First-principles data

formula & symmetry & system & functional & remark & result \\
\hline
cubic zinc(II) selenide & F-43m & V_Se at the (111) ISF, defect charge of 0 & PBEsol on r2SCAN geometries & not checked against measurements & E$_{seg}$ at the site nearest the fault plane, negative for binding -0.004 eV; E$_{seg}$ at the most stable site near the fault, negative for binding -0.087 eV \\
Ag & Fm-3m & Sc on Ag's site at the intrinsic stacking fault on (111) & r2SCAN (VASP) & not checked against measurements & E$_{seg}$ at the site nearest the fault plane, negative for binding 0.006 eV; E$_{seg}$ at the most stable site near the fault, negative for binding 0.000 eV \\
cubic iridium & Fm-3m & La substituting for Ir at the (111) coherent twin boundary & r²SCAN & not checked against measurements; the reference site may not be converged & E$_{seg}$ at the site nearest the fault plane, negative for binding -0.089 eV; E$_{seg}$ at the most stable site near the fault, negative for binding -0.226 eV \\
hexagonal silicon carbide & P6$_3$mc & Si_C at a single Shockley stacking fault (1SSF) of type (3,1) on (0001), 4H polytype, Zhdanov symbol read towards the Si-terminated face, charge state q = 0 & PBEsol on rescaled r2SCAN geometries (VASP) & not checked against measurements & E$_{seg}$ (site nearest the SF plane vs. bulk k site, negative = bound) 0.009 eV \\
cubic gallium(III) arsenide & F-43m & Ge_As at the (111) extrinsic stacking fault, defect charge of -1 & r2SCAN (VASP) & not checked against measurements; uncertain by about 0.005 eV from the potential step across the fault & dopant segregation energy at the site closest to the fault plane, taken from the side of the polar fault with the lower dopant energy, negative values meaning segregation is favored 0.010 eV; dopant segregation energy at the most favorable site near the fault, taken from the side of the polar fault with the lower dopant energy, negative values meaning segregation is favored 0.008 eV \\
cubic gallium(III) nitride & F-43m & substitutional Bi on the N site at the (111) intrinsic stacking fault, defect charge of 0 & r²SCAN & not checked against measurements & E$_{seg}$ at the site nearest the fault plane, negative for binding 0.118 eV; E$_{seg}$ at the most stable site near the fault, negative for binding -0.036 eV; change in fault energy per 1% of sites, estimated for a dilute random solid solution 2.1 mJ/m² \\
cubic aluminum & Fm-3m & Bi substituting for Al at the (111) coherent twin boundary & RPBE on rescaled r2SCAN geometries (VASP) & not checked against measurements & E$_{seg}$ at the site nearest the fault plane, negative for binding -0.126 eV \\
Pt & Fm-3m & Ru on Pt's site at the intrinsic stacking fault on (111) & r²SCAN & not checked against measurements & E$_{seg}$ at the site nearest the fault plane, negative for binding -0.003 eV; E$_{seg}$ at the most stable site near the fault, negative for binding -0.023 eV \\
cubic aluminum arsenide & F-43m & Bi substituting for As at the (110) antiphase boundary, after a lateral shift from the ideal structure, charge state 0 & r²SCAN & not checked against measurements; the reference site may not be converged & E$_{seg}$ at the site nearest the fault plane, negative for binding -0.463 eV \\
cubic IrAl & Pm-3m & Ta substituting for Al at the (110) antiphase boundary, displacement vector 1/2[1-11], after lateral displacement from the ideal structure & PBEsol on r2SCAN geometries & not checked against measurements; the reference site may not be converged & E$_{seg}$ at the site nearest the fault plane, negative for binding -1.105 eV \\
cubic ruthenium metal & Fm-3m & substitutional Nb on the Ru site at the (111) intrinsic stacking fault & RPBE on rescaled r2SCAN geometries (VASP) & not checked against measurements & E$_{seg}$ at the site nearest the fault plane, negative for binding 0.159 eV; E$_{seg}$ at the most stable site near the fault, negative for binding -0.043 eV \\
As_Rh in RhSi(011) (structure type MnP, Si termination, depth 0.5 Å) & - & shortest axis b, longest axis c, arsenic relaxes out of the lattice site & r2SCAN+rVV10 on rescaled rev-vdW-DF2 geometries & the same calculation in rev-vdW-DF2 missed its lab check on pure metals; metastable, as the impurity lies lower away from the site; reference state: a whole plane shifted sideways, so it may depend on the slab's size & energy of segregation from the corresponding site 3.3 Å deep to this site (negative if favorable) -1.60 eV \\
Nb & Im-3m & Nb vacancy at the coherent twin boundary on (112), after sliding sideways from the ideal structure & RPBE on r2SCAN geometries & not checked against measurements & E$_{seg}$ at the site nearest the fault plane, negative for binding -0.121 eV; E$_{seg}$ at the most stable site near the fault, negative for binding -0.322 eV \\
cubic zinc telluride & F-43m & substitutional Hg on the Zn site at the (111) intrinsic stacking fault, defect charge of 0 & r²SCAN & not checked against measurements & E$_{seg}$ at the site nearest the fault plane, negative for binding -0.015 eV; change in fault energy per 1% of sites, estimated for a dilute random solid solution 0.0 mJ/m² \\
Sb_Ni in NiSi(111) (Ni/Si-terminated, site depth 0.3 Å) & - & shortest axis b, longest axis c, antimony relaxes out of the lattice site & rev-vdW-DF2 & this method missed its lab check on pure metals; reference state: metastable, as a structure with a displaced host atom lies over 1 eV lower & energy of segregation from the corresponding site 4.0 Å deep to this site (negative if favorable) -3.77 eV \\
cubic indium(III) arsenide & F-43m & interstitial helium at an intrinsic stacking fault on the (111) plane, defect charge of 0 & r2SCAN (VASP) & not checked against measurements & segregation energy at the lowest-energy site in the fault (negative = bound) -0.148 eV \\
cubic silicon & Fd-3m & Ga substituting for Si at the (111) coherent twin boundary, defect charge of -1 & HSE06 on r2SCAN geometries (VASP) & not checked against measurements & E$_{seg}$ at the site nearest the fault plane, negative for binding -0.026 eV \\
BP & F-43m & Si on P's site at the coherent twin boundary on (111), a rotation twin, charge -1 & HSE06 on r2SCAN geometries (VASP) & not checked against measurements; uncertain by about 0.005 eV from the potential step across the fault & dopant segregation energy at the site closest to the fault plane, taken from the side of the polar fault with the lower dopant energy, negative values meaning segregation is favored -0.052 eV \\
AlP & F-43m & Sn on Al's site at the intrinsic stacking fault on (111), charge +1 & PBEsol on rescaled r2SCAN geometries (VASP) & not checked against measurements; uncertain by about 0.005 eV from the potential step across the fault & dopant segregation energy at the site closest to the fault plane, taken from the side of the polar fault with the lower dopant energy, negative values meaning segregation is favored 0.042 eV; dopant segregation energy at the most favorable site near the fault, taken from the side of the polar fault with the lower dopant energy, negative values meaning segregation is favored 0.023 eV \\
Al in place of one Ni atom 1.4 Å below the Al-terminated NiAl(100) surface & - & - & r2SCAN+rVV10 on rescaled rev-vdW-DF2 geometries & the same calculation in rev-vdW-DF2 missed its lab check on pure metals & energy of segregation from the corresponding site 4.3 Å deep to this site (negative if favorable) -0.01 eV \\
hexagonal aluminum nitride & P6$_3$mc & Si_N at the (0001) I1 stacking fault, defect charge of -1 & PBEsol on r2SCAN geometries & not checked against measurements & dopant segregation energy at the site closest to the fault plane, taken from the side of the polar fault with the lower dopant energy, negative values meaning segregation is favored -0.210 eV \\
cubic rhodium aluminide & Pm-3m & Ga substituting for Rh at the (110) antiphase boundary, displacement vector 1/2[1-11], after lateral displacement from the ideal structure & r²SCAN & not checked against measurements & E$_{seg}$ at the site nearest the fault plane, negative for binding -1.469 eV \\
hexagonal hafnium & P6$_3$/mmc & substitutional Ti solute on the Hf site at the (0001) deformation fault (I2) & PBEsol on r2SCAN geometries & not checked against measurements & E$_{seg}$ at the site nearest the fault plane, negative for binding 0.012 eV; E$_{seg}$ at the most stable site near the fault, negative for binding -0.024 eV \\
cubic copper & Fm-3m & P_Cu at the (111) extrinsic stacking fault & PBEsol on r2SCAN geometries & not checked against measurements & E$_{seg}$ at the site nearest the fault plane, negative for binding -0.137 eV \\
cubic germanium & Fd-3m & Ni in an interstitial site at the coherent twin boundary with (111) twin plane, defect charge of 0 & HSE06 on r2SCAN geometries (VASP) & not checked against measurements & segregation energy at the lowest-energy site in the fault (negative = bound) -0.118 eV \\
ScSi(010) slab with one Al atom substituted at the Si site 0.4 Å below its Sc-terminated surface & - & axes c < a < b & BEEF-vdW on rescaled rev-vdW-DF2 geometries & the same calculation in rev-vdW-DF2 missed its lab check on pure metals; run without spin, though it may be magnetic; reference state: run without spin, though it may be magnetic & energy of segregation from the corresponding site 5.4 Å deep to this site (negative if favorable) -0.23 eV \\
hexagonal zinc(II) oxide & P6$_3$mc & interstitially incorporated lithium at the prismatic fault with (11-20) habit plane, shift vector 1/2[1-101], supercell charge +1 & HSE06 on r2SCAN geometries & not checked against measurements & segregation energy at the lowest-energy site in the fault (negative = bound) -0.482 eV \\
cubic tantalum metal & Im-3m & W substituting for Ta at the unstable stacking fault for 1/2[1-11] slip on (110) & PBEsol on r2SCAN geometries & not checked against measurements & E$_{seg}$ at the site nearest the fault plane, negative for binding 0.212 eV; E$_{seg}$ at the most stable site near the fault, negative for binding -0.002 eV \\
Sn_Co in CoSi(100) (Co/Si-terminated, site depth 0.1 Å) & - & tin relaxes away from the ideal site & r2SCAN+rVV10 on rescaled rev-vdW-DF2 geometries & the same calculation in rev-vdW-DF2 missed its lab check on pure metals; the slab may have a lower magnetic state; metastable, as the impurity lies lower away from the site & energy of segregation from the corresponding site 4.3 Å deep to this site (negative if favorable) -4.77 eV \\
cubic molybdenum & Im-3m & Au substituting for Mo at the (112) coherent twin boundary & r²SCAN & not checked against measurements & E$_{seg}$ at the site nearest the fault plane, negative for binding -0.490 eV; E$_{seg}$ at the most stable site near the fault, negative for binding -0.548 eV \\
cubic aluminum antimonide & F-43m & substitutional Ga on the Al site at the (111) intrinsic stacking fault, defect charge of 0 & r2SCAN (VASP) & not checked against measurements & E$_{seg}$ at the site nearest the fault plane, negative for binding 0.009 eV; E$_{seg}$ at the most stable site near the fault, negative for binding 0.004 eV \\
cubic gallium antimonide & F-43m & Sn substituting for Sb at the (110) antiphase boundary, defect charge of -1 & HSE06 on r2SCAN geometries (VASP) & not checked against measurements & E$_{seg}$ at the site nearest the fault plane, negative for binding -0.228 eV \\